r2SCAN-D4//ωB97X-D3(BJ) gives electron-impact production of I⁺ from gaseous RhI with neutral Rh and 2 free electrons in the final state (remark: not checked against measurements; includes a large, rough spin-orbit shift; a ground state's spin is unsure; an atom's spin-orbit lowering may be too small) a thermochemical threshold at 0 K of 13.06 eV.
ωB97M-V//ωB97X-D3(BJ) predicts that the gas-phase dissociative ionization e⁻ + BMe(OH)2 → B(OH)2⁺ + CH3 + 2 e⁻ (remark: not checked against measurements) has a thermochemical threshold at 0 K of 11.20 eV.
CCSD(T)//ωB97X-D3(BJ) predicts that the reaction MoO(OH)<sub>2</sub>(g) + e⁻ → MoO(OH)⁺(g) + OH(g) + 2e⁻ (remark: not checked against measurements; some of this molecule's thresholds have a large triples correction; a ground state's spin is unsure) has a thermochemical threshold at 0 K of 12.36 eV.
PBE0-D3(BJ)//ωB97X-D3(BJ) predicts that electron-impact ion-pair formation from gas-phase AlCl(OH<sub>2</sub>) producing AlCl⁻ and H<sub>2</sub>O⁺ (remark: not checked against measurements) has a thermochemical threshold at 0 K of 12.46 eV.
ωB97M-V//ωB97X-D3(BJ) gives the gas-phase dissociative ionization e⁻ + AlMe2(CF3) → AlMe2⁺ + CF3 + 2 e⁻ (remark: not checked against measurements) a thermochemical threshold at 0 K of 9.70 eV.
r2SCAN-D4//ωB97X-D3(BJ) predicts that the gas-phase electron-impact dissociative ionization SnF<sub>2</sub>(NH<sub>2</sub>) + e⁻ → F⁺ + SnF(NH<sub>2</sub>) + 2e⁻ (remark: not checked against measurements) has a thermochemical threshold at 0 K of 20.67 eV.
CCSD(T)//ωB97X-D3(BJ) gives the gas-phase dissociative electron attachment e⁻ + Co(NMe2) → Co⁻ + NMe2 (remark: not checked against measurements; a ground state's spin is unsure) a thermochemical threshold at 0 K of 1.56 eV.
B2GP-PLYP-D3(BJ)//ωB97X-D3(BJ) gives the gas-phase dissociative ionization e⁻ + Ta(CH2Ph)Cl4 → TaCl4⁺ + CH2Ph + 2 e⁻ (remark: not checked against measurements; spin-contaminated) a thermochemical threshold at 0 K of 9.43 eV.